a single Ag adatom on the Rh(110) surface was studied in transition-state theory on PBEsol (remark: the same calculation in r2SCAN+rVV10 missed its lab check on barriers), where its hop frequency per pathway in the easiest direction at 25 °C equals 14000 s⁻¹, its hop frequency per pathway in the easiest direction at 100 °C equals 620000 s⁻¹, its hop frequency per pathway in the easiest direction at 250 °C equals 4.5e+07 s⁻¹ and its hop frequency per pathway in the easiest direction at 400 °C equals 4.8e+08 s⁻¹.